Simulation summary

Calculations on MnMoSCl3 [C2/c] with r²SCAN+U yield a volume per atom of 23 Å³/atom.

Calculations on MgIn₂SiP₄ [I-42m] with r²SCAN yield a crystallographic density Dx of 3.63 g cm⁻³, an energy relative to competing phases of 7 meV per atom and a cohesive energy of 3.54 eV per atom.

With r²SCAN+U, we obtain for Li₅Fe₃Si₂O₁₀ [C2] a theoretical band gap of 1.5 eV.

Calculations on double perovskite Ca₂ScSbO₆ with PBE yield a formation energy of -2.7 eV per atom.

Calculations on ScNiGa [Pnma] with PBE yield a crystallographic density Dx of 6.04 g cm⁻³, an energy relative to competing phases of -34 meV per atom, a cohesive energy of 4.50 eV per atom and a total DOS at the Fermi energy of 0.61 per eV per atom.

With PBE, we obtain for Gd₆ZnAl₃ [Cmm2] a crystallographic density Dx of 6.87 g cm⁻³, an energy relative to competing phases of 14 meV per atom, a cohesive energy of 3.67 eV per atom and a total DOS at the Fermi energy of 1.25 per eV per atom.

Calculations on K₂MgFeF₆ [P4/mmm] with r²SCAN+U yield a theoretical band gap of 3.5 eV.

With r²SCAN+rVV10, we obtain for TlRe3Te4Cl2 [P-1] a volume per atom of 26 Å³/atom.

With r²SCAN+rVV10, we obtain for Ba₂AsP₅ [P1] a formation energy of -0.8 eV per atom.

Calculations on Cs₂TlAlH₆ [C2/m] (without spin polarization) with r²SCAN yield a volume per atom of 23 Å³/atom.

With PBE, we obtain for Ti₂Co₄SnSi [R-3m] a net spin moment of 0.5 μ_B/atom.

With PBE, we obtain for TmTa₃O₆ [P-62m] a crystallographic density Dx of 10.53 g cm⁻³ and an energy relative to competing phases of 40 meV per atom.

With HSE06+D3, we obtain for Bi₅O₇I [C2/m] a net spin moment of 0.0 μ_B/atom.

With r²SCAN, we obtain for Li₄V₂O₇ [C2/m] a volume per atom of 13 Å³/atom.

With HSE06, we obtain for Na₂S [P4₂/mnm] a theoretical band gap of 2.8 eV.

Calculations on Li2ZrS3 [C2/c] with PBE yield a theoretical Eg^dir of 1.21 eV.